Simulation summary

Task: estimate the ωB97M-V/SMD//B3LYP-D4 result for the cleavage of the In–P bond by HBr in water for the In(OH)2(H2O)-PH2 cluster model of InP (explicit solvation by 3 extra waters, 1 molar etchant in preassociated form, bond from metal to entering group formed first) (remark: this method missed its lab check; includes the metal's uptake of water; the metal may hold too few waters).
Answer: relative free energy ΔG of IM1 at 25 °C (bond still intact, new ligand other than water at the metal centre, separated reactants taken as zero) -73.2 kJ/mol, Gibbs energy ΔG at 25 °C of transition state 2 (3 hydrogen transfers) referenced to infinitely separated reactants 22.4 kJ/mol and Gibbs free energy of the second intermediate (bond intact, new non-water ligand on the metal) relative to the separated reactants at 25 °C -32.4 kJ/mol

Task: estimate the LC-ωPBE-D3(BJ)/SMD//B3LYP-D4 result for hydrolytic cleavage of the B–N bond of the BN cluster B(OH)2-NHBH2 in aqueous solution (neat H₂O, associative path, 3 added explicit H₂O) (remark: this method missed its lab check; a structure keeps a stray imaginary mode).
Answer: free energy of intermediate 1 (adduct) at 25 °C with respect to the separated reactants 41.0 kJ/mol

Q: What does r²SCAN-D4/SMD//B3LYP-D4 give for Si–H bond scission by OH⁻(aq) in the Si(OSiH3)3–H cluster representing the native oxide of Si (3 additional explicit water molecules, 1 M etchant, associative mechanism) (remark: this method missed its lab check)?
A: The free energy of intermediate 1 (adduct) at 25 °C with respect to the separated reactants is 4.3 kJ/mol and the free energy of intermediate 2, with the bond cleaved and a new group on the centre, relative to the isolated reactants at 25 °C is 7.0 kJ/mol.

Q: What does ωB97M-V/C-PCM//B3LYP-D4 give for the aqueous cleavage of the Si-Ge bond of SiF3-Ge(SiH3)3 (a cluster model of SiGe) by F⁻ (3 further explicit waters, etchant at 1 mol/L, associative path) (remark: this method missed its lab check)?
A: The free energy of intermediate 1 (adduct) at 25 °C with respect to the separated reactants is -26.9 kJ/mol, the G(TS2) − ΣG(isolated reactants) for the Si–O bond-forming step at 25 °C is -16.3 kJ/mol, the Gibbs free energy of the second intermediate (adduct) relative to the separated reactants at 25 °C is -22.1 kJ/mol, the Gibbs free energy change from the isolated reactants to transition state 3 (silicon–germanium bond scission) at 25 °C is -7.9 kJ/mol, the Gibbs free energy of intermediate 3 (bond cleaved, new group on the central atom) relative to the separated reactants at 25 °C is -21.8 kJ/mol and the relative Gibbs energy of intermediate 4 with respect to the separated reactants, with the bond broken and a new group attached to the center, at 25 °C is -14.9 kJ/mol.